Calculated properties

Nb₂ScC₃ (011̄2) (No. 164) / the study of adsorption in HSE06 (starting from r2SCAN's structures) / DFT-HSE06 adsorption energy of atomic hydrogen -0.80 eV
stannite InZn₂CuS₄ (No. 121) / HSE06 / mean atomic volume 20.7 A^3/atom